Calculated properties

vacancy-compensated Sc-doped Pca2₁ HfO₂, Sc on 12.5% of cation sites and vacancies on 3.12% of O sites, biaxially strained (+2%) (111) film, single Hf₂₈Sc₄O₆₂ SQS, coherent polarization reversal by exchange of the polar and nonpolar spacer layers / r²SCAN+rVV10 / VTS per cation: 33.67 Å3 / calculated energy gap (at the transition state): 4.37 eV